DFT results

We ran DFT-LDA on a neutral Co vacancy in Co4ZrSc in #216 (24-atom cell) and found that its N(E) within ~0.4 eV of EF is 1.232 states/eV per atom.